Simulation summary

## 2H-MoTe2 (P63/mmc) with Ta on 4.17% of the Mo sites (5.4×10²⁰ cm⁻³), bulk layered crystal, periodic array of neutral dopants, at the undoped r2SCAN+rVV10 lattice, no spin-orbit coupling
HSE06 on r2SCAN+rVV10 geometries results
remark: this method missed its lab check
computed energy gap change due to doping, between the band edges of host character: -0.037 eV